First-principles data

RPBE ΔSCF on r²SCAN+rVV10 geometries gives a surface Mo atom (bonded to 10 Mo, and to C and F of the adsorbate; level with the adsorbate-free surface's top heavy atom; one of 3 alike) beside reacted hexafluorobutadiene (split into C4F4 (on Mo) and 2 × F (on Mo)) on clean Mo(110) surface (surface concentration Γ = 0.89 nm⁻²) (remark: its lab check passed, but had no case like this; other products may be lower) a core-level Mo 3d5/2 binding energy (from the Fermi level, calibrated to one measured line) of 227.86 eV and a core-level Mo 3d5/2 binding-energy shift (relative to the substrate's own line) of -0.04 eV.